Computed values

At the PET-OMat-S (machine-learned potential) level, Ta4CN (P-3, No. 147) shows a bulk modulus of 273 GPa.
At the PET-OMat-S (machine-learned potential) level, PdNi3GeSi (Pmma, No. 51) shows a bulk modulus of 173 GPa.
According to GFN1-xTB (tight binding), Cu3Cl2Br (Immm, No. 71) has a bulk modulus of 78 GPa.
According to DFT-PBE, InP (P63/mmc) has a bulk modulus of 72 GPa. When InP (F-43m) is measured, the bulk modulus is 72.47 GPa.
At the PET-OMAD-S (machine-learned potential) level, Hf3BC2 (I4/mmm, No. 139) shows a bulk modulus of 220 GPa.
According to DFT-PBE, NiTi2 (Fm-3m, No. 225) has a bulk modulus of 118 GPa.
At the DFT-PBEsol level, LiTlIn2C2 (P-6m2, No. 187) shows a bulk modulus of 41 GPa.
According to PET-OMAD-S (machine-learned potential), Sc3In2GaN6 (C2/m, No. 12) has a bulk modulus of 192 GPa.
According to PET-OMat-S (machine-learned potential), Ge2SSe (R-3m, No. 166) has a bulk modulus of 58 GPa.
According to DFT (r2SCAN), rocksalt InAs has a bulk modulus of 72 GPa. Measurements on it find a bulk modulus of 40.6 GPa (6-coordinate, high-pressure phase).
At the PET-OMat-S (machine-learned potential) level, HfMn6Ga6 (P6/mmm, No. 191) shows a bulk modulus of 109 GPa.
According to MACE-MPA-0 (machine-learned potential), LaGeNO2 (Pmma, No. 51) has a bulk modulus of 165 GPa.